LAK run on tetragonal MgTaAu2 (space group P4/mmm), using the MgTaIr2 cell parameters finished: average DOS within approximately ±0.2 eV of the Fermi level = 0.511 states/eV per atom, mean Fermi speed = 7.129 10⁵ m/s
MS-B86bl run on triclinic CdAl5 (space group P-1) (remark: doubtful: the cells may differ in a second way, such as a distortion that only some of them made, so their differences needn't come from the stated change) finished: average DOS within approximately ±0.2 eV of the Fermi level = 0.340 states/eV per atom
vdW-DF-cx run on tetragonal HfZrNb2Si2 (space group I4mm) finished: average DOS within approximately ±0.2 eV of the Fermi level = 0.484 states/eV per atom
OFR2 run on Ag2Sb (space group Fm-3m) finished: average DOS within approximately ±0.2 eV of the Fermi level = 0.387 states/eV per atom, mean Fermi speed = 8.989 10⁵ m/s
optB88-vdW run on rhombohedral CaAl2Sb2 (space group R-3m) finished: average DOS within approximately ±0.2 eV of the Fermi level = 0.032 states/eV per atom
DFT-LDA run on Ti2AlSi (space group P4/mmm) finished: average DOS within approximately ±0.2 eV of the Fermi level = 0.646 states/eV per atom, mean Fermi speed = 4.819 10⁵ m/s
DFT-LDA run on tetragonal Y2RuZn (space group P4/mmm) finished: average DOS within approximately ±0.2 eV of the Fermi level = 0.660 states/eV per atom
r²SCAN+SOC run on Pd4Ag3 (space group I4/mmm) finished: average DOS within approximately ±0.2 eV of the Fermi level = 0.692 states/eV per atom
r2SCAN meta-GGA run on tetragonal Ir3Ga2Al (space group P4/mmm), (001) in-plane biaxial strain of +0.75% (remark: doubtful: the average over energy may be far from the value at the Fermi level itself, and can even change the other way) finished: average DOS within approximately ±0.2 eV of the Fermi level = 0.409 states/eV per atom
DFT-LDA run on tetragonal Ti3Te2 (space group I4/mmm), using the Hf3Te2 cell parameters finished: average DOS within approximately ±0.2 eV of the Fermi level = 1.006 states/eV per atom
r²SCAN+D3(BJ) run on 1T-tantalum diselenide, -0.8% uniaxial deformation along [11-20] finished: average DOS within approximately ±0.2 eV of the Fermi level = 0.500 states/eV per atom, mean Fermi speed = 5.392 10⁵ m/s, total energy per atom referenced to zero strain = 0.582 meV per atom, longitudinal stress in uniaxial tension (+) or compression (−) = -1.123 GPa
vdW-DF run on tetragonal LaIr2Ga2 (space group I4/mmm) finished: average DOS within approximately ±0.2 eV of the Fermi level = 0.504 states/eV per atom
GGA-PBEsol run on L12 MnPt3 (space group Pm-3m), (110) in-plane biaxial strain of -1.6% finished: average DOS within approximately ±0.2 eV of the Fermi level = 0.823 states/eV per atom, mean Fermi speed = 3.993 10⁵ m/s, spin polarization near E_F = 32.50 %, largest single-site spin moment (m_max) = 3.726 μB, total energy per atom referenced to zero strain = 9.782 meV per atom, mean in-plane normal stress in the tension-positive convention = -6.801 GPa; vs experimental value: unstrained MnPt3 (Cu3Au type, Pm-3m): ordered moment 3.6 μB (for Mn, 77 K, neutron diffraction and magnetization)
r2SCAN meta-GGA run on face-centered cubic platinum, +1% uniaxial deformation along [111] finished: average DOS within approximately ±0.2 eV of the Fermi level = 1.749 states/eV per atom, mean Fermi speed = 4.291 10⁵ m/s, ħω_p (directional average) = 8.963 eV, Drude plasma frequency for light polarized in the basal plane = 9.094 eV, Drude plasma energy ħω_p along the c axis = 8.693 eV, orientationally averaged ρλ figure of merit = 3.568 10⁻¹⁶ Ω m²; vs experimental value: unstrained Pt (Fm-3m): plasma energy 5.1 eV; unstrained Pt (fcc, Fm-3m): plasma energy 5.15 eV (optical)
DFT-LDA run on rhombohedral Cd2Fe3Si (space group R-3m) finished: average DOS within approximately ±0.2 eV of the Fermi level = 0.865 states/eV per atom, spin polarization near E_F = -59.07 %, largest single-site spin moment (m_max) = 2.071 μB
WC run on tetragonal Hf2CN (space group I4_1/amd) finished: average DOS within approximately ±0.2 eV of the Fermi level = 0.213 states/eV per atom
HSE06 hybrid DFT run on tetragonal CdSnS2 (space group P4/mmm), using the CdPbS2 cell parameters finished: average DOS within approximately ±0.2 eV of the Fermi level = 0.119 states/eV per atom
r2SCAN meta-GGA run on rhombohedral BaCrF6 (space group R-3m), at p = 12 GPa (remark: doubtful: the run may have ended in a false, metastable or unconverged electronic or spin state) finished: average DOS within approximately ±0.2 eV of the Fermi level = 0.605 states/eV per atom
r2SCAN meta-GGA run on SrBiAs (space group Cmcm) finished: average DOS within approximately ±0.2 eV of the Fermi level = 0.333 states/eV per atom
r2SCAN meta-GGA run on tetragonal Ag2CuAl (space group P4mm) finished: average DOS within approximately ±0.2 eV of the Fermi level = 0.240 states/eV per atom, mean Fermi speed = 9.853 10⁵ m/s, ħω_p (directional average) = 7.611 eV, Drude plasma frequency for light polarized in the basal plane = 7.831 eV, Drude plasma energy ħω_p along the c axis = 7.149 eV, orientationally averaged ρλ figure of merit = 10.24 10⁻¹⁶ Ω m²
GGA-PBEsol run on hexagonal MoNi3 (space group P6_3/mmc) finished: average DOS within approximately ±0.2 eV of the Fermi level = 1.028 states/eV per atom, G_H = 102.3 GPa, Young's modulus (Voigt–Reuss–Hill average) = 270.7 GPa, relative energy E_rel (reference: I4/mmm structure) = 33.57 meV per atom, Poisson's ratio (Hill) = 0.323, longitudinal acoustic velocity (polycrystalline average) = 6.305 km/s
GGA-PBEsol run on trigonal PdNi2InSb (space group P3m1) finished: average DOS within approximately ±0.2 eV of the Fermi level = 0.534 states/eV per atom
rSCAN run on FeCo2Ga (space group Fm-3m), +1.5% uniaxial strain along [111] finished: average DOS within approximately ±0.2 eV of the Fermi level = 0.412 states/eV per atom, mean Fermi speed = 4.766 10⁵ m/s, spin polarization near E_F = -10.24 %, largest single-site spin moment (m_max) = 2.929 μB
MVS run on Na2SnSTe2 (space group P3m1) (remark: doubtful) finished: average DOS within approximately ±0.2 eV of the Fermi level = 0.510 states/eV per atom